DFT results

When CNH₂(ads) → CNH(ads) + H(ads) on Al/Cu-terminated θ-CuAl₂(101) is calculated with rev-vdW-DF2, the length of the breaking N-H bond in the transition state is 1.61 Å, the absolute value of the transition-state imaginary frequency, frozen slab is 1074 cm⁻¹, the net adsorbate charge at the transition state from Bader analysis is -2.56 e and the zero-point energy contribution to the forward activation barrier is -0.22 eV.

We ran rev-vdW-DF2 on N₂H₄(a) + I(a) → NH₂NH(a) + HI(a) on an ε-TaN(101̄1) slab terminated by N atoms and found that its length of the breaking N-H bond in the transition state is 2.14 Å, its H-I bond length in the transition state (forming bond) is 1.68 Å, its absolute value of the transition-state imaginary frequency, frozen slab is 202 cm⁻¹, its net adsorbate charge at the transition state from Bader analysis is -0.49 e and its zero-point energy contribution to the forward activation barrier is -0.20 eV.

When the reaction N2H4* → NH2NH* + H* on Ru(10-15) precovered with 1.8 (Cp) per nm² (1.69 nm² cell) is calculated with rev-vdW-DF2, the length of the breaking N-H bond in the transition state is 1.49 Å, the absolute value of the transition-state imaginary frequency, frozen slab is 1161 cm⁻¹, the net adsorbate charge at the transition state from Bader analysis is -0.19 e and the zero-point energy contribution to the forward activation barrier is -0.25 eV.